Simulation summary

Au2GeS3 (Cmc21)
functional: DFT-r2SCAN
magnetic moment: 0.00 μB per atom

C14 ScRu₂
functional: r2SCAN+rVV10
magnetic moment: 0.00 μB per atom

CaNbO3(OH) (Cm)
functional: DFT-r2SCAN
magnetic moment: 0.00 μB per atom

Au2 Bi1 Ca2 Sb1 (P3m1)
functional: DFT-r2SCAN
magnetic moment: 0.00 μB per atom

Ca2 F6 H1 La1 (I4/mmm)
functional: DFT-r2SCAN
magnetic moment: 0.00 μB per atom

Ga1 In1 Pt1 (F4̄3m)
functional: r2SCAN+rVV10
magnetic moment: 0.00 μB per atom

As2 Cu1 Li2 Sm1 (P6₃mc)
functional: DFT-r2SCAN
remark: 4f moments left out
magnetic moment: 0.00 μB per atom

Au1 Si1 Yb1 (Imm2)
functional: DFT-r2SCAN
magnetic moment: 0.00 μB per atom